Simulation summary

Crystal & System & Theory & Remark & Band centre of the majority-spin Ce d states in the conduction band above the VBM [eV] & Bottom of the majority-spin Ce d level in the conduction band, above the valence band edge [eV] & Majority-spin Ce d CB resonance, upper edge above E_v [eV] & Electron filling of the spin-majority Ce d-derived level in the conduction band [%] & Ce contribution to the Ce d level in the conduction band, majority-spin channel [%] \\
\hline
Ce-doped MgZnO2 (Pmc2₁) with 3.12% of the Zn sites replaced by Ce (6.6×10²⁰ cm⁻³) & ordered alloy supercell, periodic charge-neutral doping, pristine r2SCAN lattice constants, SOC not included & TASK on r2SCAN geometries & not checked against measurements & 6.85 & 6.77 & 6.97 & 0.0 & 47 \\